Computed values

At the DFT-r2SCAN level, LiBC [F4̄3m] shows an E_f of 0.17 eV atom⁻¹. At the r2SCAN+rVV10 level, CrCoO₄ [Cmcm] shows a largest atomic magnetic moment of 2.47 Bohr magnetons, a J_s of 0.00 T and a magnetic energy difference ΔE = E_other − E_FM (lowest-energy other order) of -10 meV per magnetic atom. At the r2SCAN+rVV10 level, Cs₄Br₂ClF [I4/mmm] shows a crystallographic density D_x of 4.56 g/cm³, an energy relative to competing phases of 73 meV atom⁻¹ and a cohesive energy of the solid of 3.31 eV atom⁻¹. According to r2SCAN+rVV10, FeCuBr₄ [P4̄2c] has a volume of 28.3 Å³/atom.